1. hexagonal Ga3Ti2Zr3 (P63/mcm): GGA-PBE net spin moment 0.00 Bohr magnetons per atom
2. α-disodium disulfide: HSE net spin moment 0.00 Bohr magnetons per atom
3. tetragonal Hg2Ba2Te3F2 (I-4m2): r²SCAN net spin moment 0.00 Bohr magnetons per atom
4. tetragonal MgBaLi4Te4 (I-4m2): r²SCAN net spin moment 0.00 Bohr magnetons per atom
5. La5Sn4 (P63/mcm): GGA-PBE net spin moment 0.00 Bohr magnetons per atom
6. orthorhombic NbUKO6 (Pbcm): r²SCAN net spin moment 0.00 Bohr magnetons per atom
7. tetragonal NiMnAs (P4/nmm): r2SCAN+rVV10 net spin moment 0.00 Bohr magnetons per atom
8. tetragonal ThSiS (P4/nmm): GGA-PBE net spin moment 0.00 Bohr magnetons per atom
9. tetragonal SnCoMn2N (P4/mmm): r²SCAN net spin moment 0.27 Bohr magnetons per atom
10. tetragonal U3Si2C (P4/mbm): r²SCAN net spin moment 0.00 Bohr magnetons per atom
11. cubic Tl2RhLi (Fm-3m): r²SCAN net spin moment 0.00 Bohr magnetons per atom
12. hexagonal AlFeBaO4 (P63): r2SCAN+U+rVV10 net spin moment 0.00 Bohr magnetons per atom